DFT results

Within rev-vdW-DF2, the reaction Ni(CH2CHCH)* → Ni* + CH2CHCH* on Al/Ni-terminated NiAl(110) precovered with 6.4 Al(CH3) per nm² (0.94 nm² surface supercell) (remark: the barrier may be far too high, as the path may not begin at the reactant's lowest pose; the saddle has no imaginary mode on a rigid slab; the barrier may be too low, as DFT didn't follow the whole path) is found to have a d(Ni–C) at the transition state for the bond being cleaved of 2.77 Å and a ZPE correction to E_a,fwd of -0.05 eV.
Within rev-vdW-DF2, the reaction Ni(CH2CHCH2)(Cp)* + H* → Ni(CH2CHCH2)* + CpH* on Ni-terminated δ-Ni2Si(100) (axes b < a < c) is found to have a d(Ni–C) at the transition state for the bond being cleaved of 2.05 Å, a forming C-H bond distance at the TS of 1.47 Å, a ν_imag of the transition state (magnitude, slab frozen) of 697 cm^-1, a net charge on the adsorbate at the saddle point (Bader partitioning) of -0.59 e and a ZPE correction to E_a,fwd of -0.02 eV.
the reaction Ni(cyclo[C(CHCH3)CHCHCHCH])* → Ni* + cyclo[C(CHCH3)CHCHCHCH]* on Ni/Si-terminated NiSi(111) was studied in rev-vdW-DF2 (remark: the saddle has no imaginary mode on a rigid slab; the surface itself rearranges; the saddle is mainly another motion than the bond's breaking), where its d(Ni–C) at the transition state for the bond being cleaved equals 2.14 Å, its net charge on the adsorbate at the saddle point (Bader partitioning) equals -1.37 e and its ZPE correction to E_a,fwd equals -0.02 eV.
the reaction NiO(EtCp)* → NiO* + (EtCp)* on Ni(111) was studied in rev-vdW-DF2 (remark: the saddle has no imaginary mode on a rigid slab; close to its periodic image, so may depend on the cell's size; DFT didn't follow the whole path), where its d(Ni–C) at the transition state for the bond being cleaved equals 3.07 Å, its net charge on the adsorbate at the saddle point (Bader partitioning) equals -0.90 e and its ZPE correction to E_a,fwd equals -0.10 eV.
the reaction Ni(CH2CCH2)(Cp)* → Ni(Cp)* + CH2CCH2* on Si-terminated NiSi2(111) was studied in rev-vdW-DF2 (remark: the barrier may be far too high, as the path may not begin at the reactant's lowest pose), where its d(Ni–C) at the transition state for the bond being cleaved equals 2.22 Å, its ν_imag of the transition state (magnitude, slab frozen) equals 12 cm^-1, its net charge on the adsorbate at the saddle point (Bader partitioning) equals -1.75 e and its ZPE correction to E_a,fwd equals -0.07 eV.